Simulation summary

PdHgCs₂F₆ (I4/mmm, No. 139) by r²SCAN shifted to the HSE06 gap => refractive index at 589 nm (across c) 1.72, refractive index at 589 nm (along c) 1.84
VSnO₄ (I4₁md, No. 109) by r²SCAN+U shifted to the HSE06 gap => refractive index at 589 nm (across c) 2.35, refractive index at 589 nm (along c) 2.40